ordered Mg$_{0.5}$Cd$_{0.5}$S$_{0.75}$Te$_{0.25}$ (space group P3m1), antimony atom occupying a tellurium lattice site ($\mathrm{Sb_{Te}}$), sublattice concentration 1/4 by vdW-DF-cx (remark: doubtful: it includes the strain energy of another functional's geometry) → substitution energy E$_{sub}$ 1.21 eV
Al$_{4}$CdAs$_{4}$Se (space group R3m), sulfur atom occupying an arsenic lattice site ($\mathrm{S_{As}}$) (site 1 of 4), sublattice concentration 1/16 by DFT-r2SCAN → a-axis lattice constant 4.047 angstrom, lattice parameter c 50.17 angstrom, average nearest-neighbor distance at the 4-coordinate dopant site 2.513 angstrom, volume change per atom -0.505 %
SnPb$_{4}$S$_{4}$Se (space group Imm2), (010) surface, 8.9 Å thick layer by DFT-r2SCAN → E$_{vac}$ − E$_{CBM}$ 3.44 eV
InGaAl2B2P6 (space group P1) by DFT-r2SCAN → mass density 3.448 g cm⁻³, average nearest-neighbor distance ⟨d$_{NN}$⟩ 2.131 angstrom, a-axis lattice constant 6.402 angstrom, lattice parameter b 6.411 angstrom, lattice parameter c 6.449 angstrom, average distance from In to its 4 nearest neighbors 2.496 angstrom
AlMoHf$_{6}$ (space group I4/mmm), (100) surface, 6.8 Å thick layer by DFT-r2SCAN → surface energy per unit area 1.90 J/m2
RuSe$_{2}$ (space group C2/m) by HSE06+D3 → a-axis lattice constant 12.73 angstrom, lattice parameter b 3.554 angstrom, lattice parameter c 5.661 angstrom, mass density 7.154 g cm⁻³, average nearest-neighbor distance ⟨d$_{NN}$⟩ 2.388 angstrom, lattice parameter β (conventional cell) 110.2 deg [lab value: RuSe2 (pyrite, Pa-3): density = 8.25 g/cm³]
Ni$_{3}$Nb (space group Pmmn), (001) surface, 13.5 Å thick layer by mTASK (remark: doubtful: the run may have ended in a false, metastable or unconverged electronic or spin state) → E$_{vac}$ − E$_{F}$ 3.63 eV
NiBeMg$_{5}$O$_{8}$ (space group Immm) by DFT-HSE06 (remark: doubtful) → reciprocal of the direction-averaged inverse hole effective mass 1.757 m₀
AlFe$_{2}$Ta (space group P4/mmm), lead atom occupying an aluminum lattice site ($\mathrm{Pb_{Al}}$), sublattice concentration 1/8 by DFT-r2SCAN → substitution energy E$_{sub}$ 3.59 eV
PtCo$_{3}$Fe (space group P2$_{1}$/m) by PET-OMat-S (machine-learned potential) → polycrystalline shear modulus in the Voigt-Reuss-Hill approximation 74.06 GPa, E$_{VRH}$ 194.9 GPa, ν$_{VRH}$ 0.316, longitudinal wave speed c$_{L}$ in a polycrystal 4.851 km/s, transverse elastic wave velocity in the polycrystal 2.516 km/s, θ$_{D}$^el 364.8 K
AuNi5Te8 (space group I-4m2) by r2SCAN+rVV10 → electronic DOS in a window of about ±0.4 eV centered on the Fermi energy 0.589 states/eV per atom
Sn$_{5}$Mo (space group I4/mcm), (100) surface, 3.6 Å thick layer by DFT-r2SCAN → E$_{vac}$ − E$_{F}$ 4.45 eV